DFT results

HSE06 predicts that monoclinic lead tin mercury selenide (Pb2Sn2HgSe5) (space group Cm, #8) (constrained to the Pb2Sn2HgS5 lattice) has a computed band gap of 0.44 eV.
r²SCAN gives rhombohedral Al4BAs4Sb (space group R3m, #160) (constrained to the Ga4BAs4Sb lattice) a computed band gap of 0.00 eV.
PBEsol predicts that cubic magnesium yttrium carbide (MgY3C) (space group Pm-3m, #221) (+2% strain applied along the [110] axis) has a computed band gap of 0.00 eV.
r2SCAN0 gives orthorhombic Sc2Se3 (scandium sesquiselenide) (space group Fddd, #70) a computed band gap of 2.21 eV. In the lab, it shows a band gap of 2.13 eV.
HSE06 predicts that SrLaAg2Sn2 (space group P-3m1) has a computed band gap of 0.00 eV.
HISS predicts that phi-In2Ag (-3% (110) biaxial strain) has a computed band gap of 0.00 eV. When unstrained In2Ag (C16, I4/mcm) is measured, the band gap is 0 eV (a metal, no gap).
HSE06 predicts that tetragonal Ca2LiNSe (space group P4/mmm, #123) has a computed band gap of 1.87 eV.
SCAN gives Pd5InGe (space group P4/mmm) a computed band gap of 0.00 eV.